DFT results

compound  space group  system  theory  remark  result
LiGaSi2O6 clinopyroxene  C2/c, No. 15  missing Ga atom (v_Ga)  r²SCAN with HSE06 band edges  The perfect crystal gains by a distortion that a defect or a carrier set off in another calculation, so it is probably unstable at 0 K, and these numbers are for the undistorted form  (2-/3-) thermodynamic transition level above the valence band edge 3.58 eV; (2-/3-) thermodynamic transition level below the conduction band edge 2.94 eV
Ba2Y(CO3)2F3  Pbcn, No. 60  missing O atom (v_O), site 8d at 0.2 0.12 0.86  HSE06  further charges may be stable  (-/2-) thermodynamic transition level above the valence band edge 6.85 eV; (-/2-) thermodynamic transition level below the conduction band edge 0.51 eV